Computed values

A Ga atom (bonded to 4 O; 3.60 Å from the defect) at interstitial H (charge +1; as a hydroxyl; nearest metals In at 2.6 Å, In at 2.6 Å, In at 2.7 Å, Ga at 2.8 Å and Ga at 2.8 Å) in amorphous InGaZnO4 of low density (5.53 g/cm³) was studied in r²SCAN (remark: not checked against measurements; a learned potential made the glass; includes a lasting rearrangement of the glass; without the cell's charged background, about 0.2 eV higher per unit of positive charge; with the core hole its sign may differ), where its initial-state Ga 1s binding-energy shift (relative to its element's mean in the defect-free film) equals 0.29 eV and its initial-state Ga 1s binding-energy shift (relative to the same atom without the defect) equals 0.20 eV.